First-principles data

| formula | symmetry | system | functional | result |
|---|---|---|---|---|
| Hf2TaSe4Te2 | P3m1 | +1% uniaxial strain along [1-100], other dimensions held | r²SCAN+D3(BJ) | mean nearest-neighbour (NN) spacing 2.689 Å; minimum distance from Hf to its nearest neighbors 2.640 Å; longest center-to-vertex distance in the Hf coordination polyhedron 2.871 Å |
| PbSi3CGe3 | Pmm2 | +3.6% (100) biaxial strain, out-of-plane dimension fixed | DFT (r2SCAN) | mean nearest-neighbour (NN) spacing 2.230 Å; minimum distance from C to its nearest neighbors 1.930 Å; longest center-to-vertex distance in the C coordination polyhedron 1.930 Å |
| Zr4CO3 | P2/m | same cell size and shape as Zr4CN3 | DFT (r2SCAN) | mean nearest-neighbour (NN) spacing 2.285 Å; average of the 6 shortest interatomic distances from the O site 2.323 Å |
| Sc2GaN3 | C2/m | on the lattice of Sc2InN3 | DFT (PBEsol) | mean nearest-neighbour (NN) spacing 2.211 Å; average of the 6 shortest interatomic distances from the Ga site 2.241 Å |
| Sb2ScAlO6 | R3m | shear strain of +0.75% between the [1-100] and [0001] directions | DFT (r2SCAN) | mean nearest-neighbour (NN) spacing 1.955 Å; minimum distance from Sc to its nearest neighbors 1.998 Å; longest center-to-vertex distance in the Sc coordination polyhedron 2.268 Å |
| ordered Sr0.5Ca0.5O | P4/mmm | same cell size and shape as CaCdO2 | hybrid DFT (HSE06) | mean nearest-neighbour (NN) spacing 2.368 Å; average of the 6 shortest interatomic distances from the Sr site 2.373 Å |
| ZrPdGe2 | P4/nmm | same cell size and shape as ZrAuGe2 | DFT (PBEsol) | mean nearest-neighbour (NN) spacing 2.696 Å; average of the 8 shortest interatomic distances from the Pd site 2.670 Å |
| WMnFeAl | F-43m | +2% biaxial strain in the (001) plane, other dimensions held | DFT (r2SCAN) | mean nearest-neighbour (NN) spacing 2.553 Å; minimum distance from W to its nearest neighbors 2.553 Å; longest center-to-vertex distance in the W coordination polyhedron 2.553 Å |
| Pd9Al2Cd | P-3m1 | same cell size and shape as Pd9CdIn2 | DFT (r2SCAN) | mean nearest-neighbour (NN) spacing 2.779 Å; average of the 12 shortest interatomic distances from the Al site 2.812 Å |
| V2Fe | Cmcm | same cell size and shape as Ti2Fe | DFT (PBEsol) | mean nearest-neighbour (NN) spacing 2.570 Å; average distance from the V site to the atoms in its nearest-neighbour shell 2.765 Å |
| SrCa2Si | P4/mmm | same cell size and shape as SrCa2Ga | DFT (r2SCAN) | mean nearest-neighbour (NN) spacing 3.316 Å; average of the 8 shortest interatomic distances from the Si site 3.160 Å |
| AlAgZn | P-6m2 | on the lattice of MgAgZn | DFT (r2SCAN) | mean nearest-neighbour (NN) spacing 2.721 Å; average of the 14 shortest interatomic distances from the Al site 2.988 Å |
| CdZn3S3Se | R3m | on the lattice of MgZn3S3Se | DFT (r2SCAN) | mean nearest-neighbour (NN) spacing 2.351 Å; average of the 4 shortest interatomic distances from the Cd site 2.480 Å |
| Sr2BiI | R-3m | on the lattice of Ca2BiI | DFT (r2SCAN) | mean nearest-neighbour (NN) spacing 3.250 Å; average of the 6 shortest interatomic distances from the Sr site 3.306 Å |
| TiTaHfRu3 | P3m1 | same cell size and shape as TiTaNbRu3 | DFT (r2SCAN) | mean nearest-neighbour (NN) spacing 2.671 Å; average of the 14 shortest interatomic distances from the Hf site 2.900 Å |
| HfPtPb | F-43m | same cell size and shape as HfNiPb | DFT (r2SCAN) | mean nearest-neighbour (NN) spacing 2.665 Å; average of the 8 shortest interatomic distances from the Pt site 2.665 Å |